Simulation summary

* Au6PdCr [C2/m, #12]: PBEsol density of states within about 0.2 eV of the Fermi level 0.450 states/eV per atom, spin polarisation near the Fermi level 16.40 %, largest spin moment on one atom 3.511 μB